We ran TPSS on Al$_{4}$P$_{2}$NAs (Pm, #6) (remark: doubtful: it includes the strain energy of another functional's geometry) and found that its E$_{mix}$ (ref. Al$_{4}$P$_{3}$As and Al$_{4}$N$_{3}$As, both Amm2) is 113.6 meV atom⁻¹.